Q: What does Stillinger-Weber (force field) give for tetragonal ordered CdTe0.25Se0.5S0.25 [P-42m, tetragonal]?
A: The elastic constant C44 is 33.69 GPa, the Hill-averaged Poisson ratio is 0.263, the polycrystalline P-wave velocity is 4.039 km s⁻¹, the polycrystalline shear wave velocity is 2.291 km s⁻¹ and the Debye temperature Θ_D from the average sound velocity is 248.5 K.

Q: What does PET-OMat-S (machine-learned potential) give for rhombohedral Na6CSe [R-3m, rhombohedral]?
A: The elastic constant C44 is 4.47 GPa.

Task: estimate the LDA result for trigonal MoTiS3Se [P3m1, trigonal].
Answer: elastic constant C44 10.37 GPa and Hill-averaged Poisson ratio 0.297

Task: estimate the SevenNet-0 (machine-learned potential) result for rhombohedral Ga5PbP4 [R3m, rhombohedral].
Answer: elastic constant C44 9.24 GPa, Hill-averaged Poisson ratio 0.374, polycrystalline P-wave velocity 3.843 km s⁻¹, polycrystalline shear wave velocity 1.724 km s⁻¹ and Debye temperature Θ_D from the average sound velocity 204.6 K

Task: estimate the GFN1-xTB (tight binding) result for Al2PAs [R3m].
Answer: elastic constant C44 29.42 GPa, Hill-averaged Poisson ratio 0.290, empirical Vickers hardness estimate 5.072 GPa, polycrystalline P-wave velocity 6.056 km s⁻¹, polycrystalline shear wave velocity 3.295 km s⁻¹ and Debye temperature Θ_D from the average sound velocity 393.8 K

Task: estimate the GGA-PBE result for Au.
Answer: elastic constant C44 26.38 GPa
Measurements on Au (Fm-3m) find a C44 of 42 GPa (fcc, 298 K).

Q: What does PET-OMat-S (machine-learned potential) give for rhombohedral TaSiC2 [R3m, rhombohedral]?
A: The elastic constant C44 is 54.25 GPa, the Hill-averaged Poisson ratio is 0.301, the polycrystalline P-wave velocity is 6.312 km s⁻¹, the polycrystalline shear wave velocity is 3.368 km s⁻¹ and the Debye temperature Θ_D from the average sound velocity is 483.9 K.

Q: What does PET-OMAD-S (machine-learned potential) give for rhombohedral NbSiC2 [R3m, rhombohedral]?
A: The elastic constant C44 is 47.69 GPa, the Hill-averaged Poisson ratio is 0.326, the polycrystalline P-wave velocity is 7.782 km s⁻¹, the polycrystalline shear wave velocity is 3.958 km s⁻¹ and the Debye temperature Θ_D from the average sound velocity is 574.1 K.

Q: What does GFN1-xTB (tight binding) give for tetragonal CSi3 [P-4m2, tetragonal]?
A: The elastic constant C44 is 89.30 GPa.

Task: estimate the SevenNet-l3i5 (machine-learned potential) result for tetragonal Ag4OI2 [I4/mmm, tetragonal].
Answer: elastic constant C44 5.20 GPa

Task: estimate the PET-OMat-S (machine-learned potential) result for LaZn2AlAs [P4/nmm].
Answer: elastic constant C44 27.50 GPa, Hill-averaged Poisson ratio 0.350, polycrystalline P-wave velocity 4.044 km s⁻¹, polycrystalline shear wave velocity 1.942 km s⁻¹ and Debye temperature Θ_D from the average sound velocity 236.6 K

Task: estimate the PET-OMAD-S (machine-learned potential) result for Cd2ZnSe3 [P3m1].
Answer: elastic constant C44 15.89 GPa, Hill-averaged Poisson ratio 0.347, polycrystalline P-wave velocity 3.749 km s⁻¹, polycrystalline shear wave velocity 1.815 km s⁻¹ and Debye temperature Θ_D from the average sound velocity 204.6 K

Task: estimate the PET-OMAD-S (machine-learned potential) result for In2AlPAs2 [P3m1].
Answer: elastic constant C44 25.44 GPa

Q: What does PET-OMat-S (machine-learned potential) give for tetragonal Ni2Mo3Si10 [I4/mmm, tetragonal]?
A: The elastic constant C44 is 114.2 GPa, the Hill-averaged Poisson ratio is 0.251, the polycrystalline P-wave velocity is 7.495 km s⁻¹, the polycrystalline shear wave velocity is 4.321 km s⁻¹ and the Debye temperature Θ_D from the average sound velocity is 583.7 K.

Q: What does GGA-PBE give for rock-salt TiN [Fm-3m]?
A: The elastic constant C44 is 162.4 GPa, the Hill-averaged Poisson ratio is 0.227, the polycrystalline P-wave velocity is 9.891 km s⁻¹, the polycrystalline shear wave velocity is 5.878 km s⁻¹ and the Debye temperature Θ_D from the average sound velocity is 912.0 K.
Experiment gives TiN (Fm-3m) a C44 of 163 GPa (cubic), a Poisson's ratio of 0.22 (ceramic), a longitudinal speed of sound of 9.4 km/s (Brillouin scattering), a transverse speed of sound of 5.72 km/s (Brillouin scattering) and a Debye temperature of 636 K (rock-salt (B1)).

Task: estimate the PET-MAD-S 1.6 (machine-learned potential) result for Pb2SbBr [P3m1] (on the lattice of Pb2SbI).
Answer: elastic constant C44 1.91 GPa, Hill-averaged Poisson ratio 0.292, polycrystalline P-wave velocity 1.499 km s⁻¹, polycrystalline shear wave velocity 0.812 km s⁻¹ and Debye temperature Θ_D from the average sound velocity 78.13 K